Computed values

## Ag interstitial in amorphous SiOCN with an H content of 11%, charge 0 e, most stable site in each amorphous cell, cell-averaged
r2SCAN meta-GGA results
remark: not checked against measurements; the glass is a bond-switching model
solution energy (against bulk Ag): 2.22 eV
solution energy (against a free Ag atom): -0.65 eV

## zirconium disilicide in Cmcm, K substitutional on Zr (K_Zr)
RPBE on r2SCAN geometries results
remark: not checked against measurements
solution energy (against bulk K and bulk Zr): 5.16 eV

## titanium carbide in Fm-3m, O bound to the Ti vacancy, O at Ti vacancy, 5 Ti and 2 C neighbours, host C displaced off lattice sites, vacancy formation included, O from H₂O releasing H₂, elemental Ti reference
r2SCAN+rVV10 on rescaled r2SCAN geometries results
remark: not checked against measurements
solution energy (without zero-point energy): 3.87 eV
solution energy (with zero-point energy from r2SCAN): 3.65 eV

## isolated Ir atom dissolved in sp²-bonded a-BN, charge 0 e, most stable site in each amorphous cell, cell-averaged
DD-PBE0 on r2SCAN geometries results
remark: not checked against measurements; the glass is a bond-switching model; the guest binds to a flaw of the glass in some cells; the glass settled further in some cells
solution energy (against a free Ir atom): -4.27 eV

## Ti₂AlN in P6₃/mmc, F interstitial (Fᵢ), energetically preferred site, F with 3 Al and 2 Ti neighbors, HF as the F source, H₂ released
r2SCAN meta-GGA results
remark: not checked against measurements
solution energy (without zero-point energy): 0.15 eV
solution energy (with zero-point energy): 0.08 eV

## Zr in P63/mmc, K on Zr's site
optB86b-vdW on r2SCAN geometries results
remark: not checked against measurements
solution energy (against bulk K): 3.14 eV

## interstitial Pt in amorphous Si₂N₂O, defect charge +1, EF at mid-gap, mean over cells (lowest-energy site in each)
PBEsol on r2SCAN geometries results
remark: not checked against measurements; a learned potential made the glass; the guest binds to a flaw of the glass in some cells
solution energy (against bulk Pt): 2.98 eV
solution energy (against a free Pt atom): -3.43 eV

## ditantalum nitride in P-31m, Be substitutional on N (Be_N), lowest-energy inequivalent site
PBEsol on r2SCAN geometries results
remark: not checked against measurements
solution energy (against bulk Be and N2): 4.12 eV

## NiSi2 in Fm-3m, Pd on Ni's site
RPBE on r2SCAN geometries results
remark: not checked against measurements
solution energy (against bulk Pd and bulk Ni): 0.65 eV

## TiAlN₂ in I4₁/amd, Cr substitutional on Ti (Cr_Ti), alloy with an ordered atomic arrangement
optB86b-vdW on r2SCAN geometries results
remark: not checked against measurements
solution energy (against bulk Cr and bulk Ti): 2.31 eV

## OsAl in Pm-3m, Ca substitutional on Al (Ca_Al), chemical-potential range limited by precipitation of the pure elements or by vacancies forming spontaneously, without other compounds as competing phases
optB86b-vdW on r2SCAN geometries results
remark: not checked against measurements
solution energy (Os-rich, Ca from bulk Ca): 2.61 eV
solution energy (Al-rich, Ca from bulk Ca): 3.35 eV

## Ni2Si in Pnma, Ge on Ni's site, the lowest of the inequivalent sites
r2SCAN meta-GGA results
remark: not checked against measurements
solution energy (against bulk Ge and bulk Ni): 2.63 eV